DFT results

trigonal In3Al3P3Sb2As [P31m, no. 157], (10-10) surface, thickness t = 12.6 Å
functional: RPBE+D3
E_vac − E_VBM: 4.57 eV